First-principles data

rhombohedral BiFeO3 [R3c] (at 2.5 GPa) was studied in mBJ, where its net spin moment equals 0.00 μB per atom. As measured, BiFeO3 (perovskite) has a saturation moment per atom of 0.01 μB (in a saturating field, 5 K, weak ferromagnetism of canted antiferromagnet, epitaxial film, SQUID magnetometry).
wurtzite AlSb [No. 186] (in the GaSb lattice) was studied in PBEsol, where its elastic stiffness constant C<sub>33</sub> equals 118.9 GPa, its elastic stiffness constant C<sub>44</sub> equals 22.01 GPa, its isotropic Poisson ratio (VRH) equals 0.301, its polycrystalline longitudinal sound velocity equals 4.756 km/s, its speed of sound (shear waves, polycrystal) equals 2.538 km/s and its Θ<sub>D</sub> (elastic) equals 276.4 K. As measured, unstrained AlSb (F-43m) has a longitudinal speed of sound of 4.85 km/s (298 K) and a transverse speed of sound of 2.84 km/s. As measured, unstrained AlSb (zincblende, F-43m) has a Poisson's ratio of 0.33 and a Debye temperature of 292 K (300 K).